Simulation summary

r2SCAN+rVV10 predicts that SnCrMn2S6 (R3, rhombohedral) (remark: doubtful: it includes the strain energy of another functional's geometry) has a heat of formation of -0.89 eV atom⁻¹.
DFT-HSE06 predicts that V2KS2O (P4/mmm, tetragonal) (+1.6% isotropic strain within the (001) plane) has a D(E) averaged from about 0.4 eV below to about 0.4 eV above EF of 0.157 states/eV per atom, a largest local magnetic moment (spin contribution) of 1.879 μB, a strain energy per atom of 7.115 meV per atom and a mean in-plane stress (negative in compression) of 3.765 GPa.
DFT-HSE06 gives Zr3Zn2O8 (C2/m, monoclinic) a calculated min. direct gap of 5.165 eV.
PET-OMat-S (machine-learned potential) gives Ni2PdHfSi4 (Pm, monoclinic) (+2.4% axial strain along [001] at fixed cross-section) a strain energy per atom of 3.764 meV per atom and an axial stress under uniaxial loading (tensile positive) of 3.575 GPa.